- NiPt [R-3m]: DFT (PBE) volume 13.6 Å³ per atom
- zinc-blende GaAs: DFT (PBEsol) bulk modulus 69 GPa; vs experimental value: bulk modulus = 78.4 GPa (zincblende)
- Ag2CuSn [Pmn21], (100) surface, 4.6 Å film: DFT (PBEsol) surface energy 0.84 J/m²
- defect chalcopyrite ZnAl2Se4: DFT-LDA shear modulus (Hill average) 28.74 GPa, Young's modulus (Hill average) 71.78 GPa, elastic constant C11 70.38 GPa, elastic constant C12 33.79 GPa, elastic constant C13 36.98 GPa, elastic constant C33 72.82 GPa